Simulation summary

- amorphous SiOCN with 11% H (modelled as Si40O40N18C10H14), reaction Si-C + CH3OH → Si-OCH3 + H-C of one molecule with one Si-C bond, at one 1.91 Å bond picked for a low transition state, with the attacked Si bonded to 1 O and 3 C, and the leaving C to 4 Si at angles of 106°, 107° and 122° to the bond: r²SCAN+rVV10 (remark: barely checked against measurements; the glass is a bond-switching model; probably about 0.2 eV too low, to judge by coupled cluster on molecules) transition-state energy relative to the gas-phase molecule and pristine glass 1.09 eV, activation energy E_a from the lowest-energy pre-reaction state at the bond 1.72 eV
- Si(110), with one H on each top Si atom, etch step (*Si)(*SiH)2SiI + I(g) → (*SiH)2SiI2 + *Si• (I• breaking the Si-Si back bond), 1.25 nm² cell: HSE06-D3(BJ)//r²SCAN+rVV10 with a CCSD(T) cluster correction (remark: this method missed its lab check on barriers; semilocal DFT tends to lower or remove radicals' barriers; without the halogen atom's spin-orbit coupling) relative energy of the transition state, with the separated reactants as zero 0.46 eV
- amorphous Si₃₆O₇₅H₆ cell representing SiO₂ with one OH per six silicon atoms, reaction Si-O + HBr → Si-Br + H-O of one molecule with one Si-O bond, one bond chosen as representative, 1.61 Å long, coordination 4 O at the attacked Si and 2 Si at the leaving O, angle at that O 156°: rev-vdW-DF2 on r²SCAN+rVV10 geometries (remark: barely checked against measurements; the glass is a bond-switching model; probably about 0.2 eV too low, to judge by coupled cluster on molecules) transition-state energy relative to the gas-phase molecule and pristine glass 1.86 eV, activation energy E_a from the lowest-energy pre-reaction state at the bond 1.86 eV
- Si₀.₅Ge₀.₅(100)-(2×1), with one Cl on each dimer atom, etch step (*Si)SiCl3 + Cl(g) → *Si• + SiCl4(g) (Cl• breaking the last Si-Si back bond; once the site has reacted with 2 Cl2), Si site, starting bond distances to Cl/Cl/Cl/Si = 2.05/2.06/2.06/2.46 Å, 1.22 nm² cell: r²SCAN+rVV10 (remark: this method missed its lab check on barriers; includes the strain of a crowded layer; one random arrangement of the alloy; semilocal DFT tends to lower or remove radicals' barriers; without the halogen atom's spin-orbit coupling) relative energy of the transition state, with the separated reactants as zero 0.02 eV
- Na₂Si₂O₅ (amorphous), reaction Na-O + NH3 → Na-NH2 + H-O of one molecule with one Na-O bond, on average for 3 bonds taken as representative: r²SCAN on r²SCAN+rVV10 geometries (remark: barely checked against measurements; a learned potential made the glass; probably about 0.2 eV too low, to judge by coupled cluster on molecules; the search is unsure in glasses with a metal; many such bonds gave no path; at some sites the attacked bond doesn't fully break; a higher saddle may lie on the way; at some sites it includes a lasting rearrangement of the glass) transition-state energy relative to the gas-phase molecule and pristine glass 1.96 eV
- glassy SiO₂ of low density, reaction Si-O + HCl → Si-Cl + H-O of one molecule with one Si-O bond, one bond chosen as representative, 1.62 Å long, coordination 4 O at the attacked Si and 2 Si at the leaving O, angle at that O 123°: rev-vdW-DF2 on r²SCAN+rVV10 geometries (remark: barely checked against measurements; the glass is a bond-switching model; probably about 0.2 eV too low, to judge by coupled cluster on molecules) transition-state energy relative to the gas-phase molecule and pristine glass 1.68 eV, activation energy E_a from the lowest-energy pre-reaction state at the bond 2.01 eV
- HfAl₂O₅ (amorphous), reaction Hf-O + NH3 → Hf-NH2 + H-O of one molecule with one Hf-O bond, single site chosen for low TS energy, bond length: 1.95 Å, attacked Hf coordination: 6 O, leaving O coordination: 1 Al + 1 Hf, bond angle at that O: 161°: r²SCAN on r²SCAN+rVV10 geometries (remark: barely checked against measurements; a learned potential made the glass; other bonds change too; probably about 0.2 eV too low, to judge by coupled cluster on molecules; the search is unsure in glasses with a metal; the attacked bond doesn't fully break; includes a lasting rearrangement of the glass) transition-state energy relative to the gas-phase molecule and pristine glass 1.12 eV
- amorphous Hf2Si2O5N2, reaction Si-O + NH3 → Si-NH2 + H-O of one molecule with one Si-O bond, at one 1.65 Å bond picked as typical, with the attacked Si bonded to 2 O and 2 N, and the leaving O to 1 Si and 2 Hf at angles of 85° and 133° to the bond: rev-vdW-DF2 on r²SCAN+rVV10 geometries (remark: barely checked against measurements; a learned potential made the glass; other bonds change too; probably about 0.2 eV too low, to judge by coupled cluster on molecules; the search is unsure in glasses with a metal; the highest of 2 saddles; includes a lasting rearrangement of the glass; a higher saddle may lie on the way) transition-state energy relative to the gas-phase molecule and pristine glass 3.24 eV
- GeS₂ (amorphous), reaction Ge-S + H2 → Ge-H + H-S of one molecule with one Ge-S bond, one bond chosen as representative, 2.26 Å long, coordination 4 S at the attacked Ge and 2 Ge at the leaving S, angle at that S 83°: r²SCAN+rVV10 (remark: barely checked against measurements; a learned potential made the glass; probably about 0.2 eV too low, to judge by coupled cluster on molecules) transition-state energy relative to the gas-phase molecule and pristine glass 2.02 eV, activation energy E_a from the lowest-energy pre-reaction state at the bond 2.06 eV
- GeSe (amorphous), reaction Ge-Ge + H2O → Ge-OH + H-Ge of one molecule with one Ge-Ge bond, d(Ge–Ge) = 2.59 Å, bond selected for a low-lying TS and product, attacked Ge bonded to 2 Se + 1 Ge, leaving Ge bonded to 3 Se + 1 Ge, angles 107°, 116°, 122° to the bond: rev-vdW-DF2 on r²SCAN+rVV10 geometries (remark: barely checked against measurements; a learned potential made the glass; probably about 0.2 eV too low, to judge by coupled cluster on molecules; the highest of 2 saddles) transition-state energy relative to the gas-phase molecule and pristine glass 0.34 eV, activation energy E_a from the lowest-energy pre-reaction state at the bond 0.30 eV
- amorphous H₁₂Si₁₀₈ (a-Si:H, 10 at.% H), reaction Si-Si + H2S → Si-SH + H-Si of one molecule with one Si-Si bond, lowest located in a site search for this bond type: r²SCAN on r²SCAN+rVV10 geometries (remark: barely checked against measurements; a learned potential made the glass; some cells of the glass have a lower form; probably about 0.2 eV too low, to judge by coupled cluster on molecules) transition-state energy relative to the gas-phase molecule and pristine glass 0.79 eV
- amorphous In2O3, reaction In-O + NH3 → In-NH2 + H-O of one molecule with one In-O bond, at one 2.16 Å bond picked as typical, with the attacked In bonded to 6 O, and the leaving O to 4 In at angles of 100°, 110° and 127° to the bond: PBE0-D3(BJ) on r²SCAN+rVV10 geometries (remark: barely checked against measurements; a learned potential made the glass; other bonds change too; probably about 0.2 eV too low, to judge by coupled cluster on molecules; the search is unsure in glasses with a metal) transition-state energy relative to the gas-phase molecule and pristine glass 2.31 eV
- β-Si₃N₄(0001) with surface group densities of 6.0 nm⁻² for NH₂ and 6.0 nm⁻² for NH, etch step (*N)2(*NH)Si(CH3) + HF(g) + H2O(g) → (*N)2SiF(CH3)···*NH2 + H2O(g) (HF adding across the Si-N back bond (to *NH), with H2O as the proton's relay), in-plane cell area of 1.50 nm²: r²SCAN+rVV10 (remark: this method missed its lab check on barriers) transition-state energy minus the sum of the isolated reactant energies -0.10 eV, E_a,rev (from an intermediate) 0.35 eV
- As₂Se₃ (amorphous), reaction As-As + HF → As-F + H-As of one molecule with one As-As bond, one bond, 2.55 Å, low-TS site, attacked As: 2 Se, 1 As, leaving As: 2 Se, 1 As, at 101° and 103° to the bond: r²SCAN on r²SCAN+rVV10 geometries (remark: barely checked against measurements; a learned potential made the glass; other bonds change too; probably about 0.2 eV too low, to judge by coupled cluster on molecules; the highest of 3 saddles) transition-state energy relative to the gas-phase molecule and pristine glass 0.89 eV, activation energy E_a from the lowest-energy pre-reaction state at the bond 1.22 eV
- GeSe₂ (amorphous), reaction Ge-Se + NH3 → Ge-NH2 + H-Se of one molecule with one Ge-Se bond, lowest located in a site search for this bond type: PBE0-D3(BJ) on r²SCAN+rVV10 geometries (remark: barely checked against measurements; a learned potential made the glass; probably about 0.2 eV too low, to judge by coupled cluster on molecules; a higher saddle may lie on the way) transition-state energy relative to the gas-phase molecule and pristine glass 0.29 eV
- OSG network (SiCOH) of composition Si₂₂C₂₂O₃₃H₆₆ with as many CH3 groups as silicon atoms, reaction Si-O + CH3OH → Si-OCH3 + H-O of one molecule with one Si-O bond, site selected as typical, Si–O distance 1.63 Å, first shell of 3 O and 1 C for the attacked Si and 2 Si for the leaving O, Si–O–Si = 148°: r²SCAN+rVV10 (remark: barely checked against measurements; the glass is a bond-switching model; probably about 0.2 eV too low, to judge by coupled cluster on molecules) transition-state energy relative to the gas-phase molecule and pristine glass 1.45 eV, activation energy E_a from the lowest-energy pre-reaction state at the bond 1.83 eV
- a-SiCN:H with 21 at.% H (modeled as Si₄₆N₃₂C₂₆H₂₈), reaction Si-N + HCl → Si-Cl + H-N of one molecule with one Si-N bond, one typical 1.73 Å Si–N bond, bonded neighbours: 2 N and 2 C for the target Si, 3 Si for the outgoing N, whose back-bonds lie at 121° and 122° to the bond: PBE0-D3(BJ) on r²SCAN+rVV10 geometries (remark: barely checked against measurements; the glass is a bond-switching model; this glass's gap and easiest reactions may be those of defects; probably about 0.2 eV too low, to judge by coupled cluster on molecules; the attacked bond doesn't fully break) transition-state energy relative to the gas-phase molecule and pristine glass 1.89 eV, activation energy E_a from the lowest-energy pre-reaction state at the bond 1.07 eV